Computed values

[HISS] Si dangling-bond defect of the Si_2O≡Si type near the interface of HfO2 on Si(001), 0.6 Å into the Si from interface 2, the lower (001) face of Si against HfO2, total charge 0, reaction: Si• + H2O → Si-OH + H (remark: one path at one site in one model; the released atom ends up bonded, not free; an end point may not be fully relaxed; more than one step, with one saddle converged; not checked against measurements): energy of the transition state with respect to the neutral dangling bond plus free H2O = 0.81 eV
[LC-ωPBE] Si dangling bond (backed by one Ge, one O and one Si) near the interface of HfO2/SiO2 on Si0.75Ge0.25(001) strained to Si, 0.6 Å into the Si0.75Ge0.25 from interface 1, the upper (001) face of Si0.75Ge0.25 against SiO2, total charge 0, reaction: Si• + H2O → Si-OH + H (remark: one path at one site in one model; the released atom ends up bonded, not free; an end point may not be fully relaxed; not checked against measurements): energy of the transition state with respect to the neutral dangling bond plus free H2O = 0.73 eV
[r2SCAN+rVV10] threefold-coordinated Si with two Si and one O neighbours and a dangling bond, near the SiO2/Si(001) interface (model 3), 0.7 Å into the Si from interface 2, total charge 0, reaction: Si• + H2O → Si-OH + H (remark: one path at one site in one model; the bonds that change differ from those named; the released atom ends up bonded, not free; only one step of a longer route, starting from an intermediate; not checked against measurements): energy of the transition state with respect to the neutral dangling bond plus free H2O = 0.57 eV
[HSE06] threefold-coordinated C adatom atop a second-layer C, bonded to three Si and carrying a dangling bond, near the SiO2/4H-SiC interface on the polar faces, 0.5 Å into the amorphous SiO2 from interface 1, the Si face, (0001), of 4H-SiC against SiO2, total charge 0, reaction: among the atoms of C• + H2O, a step that breaks Si-C and O-H and forms C-H (remark: one path at one site in one model; a more direct path may be much lower; not checked against measurements): energy of the transition state with respect to the neutral dangling bond plus free H2O = 0.16 eV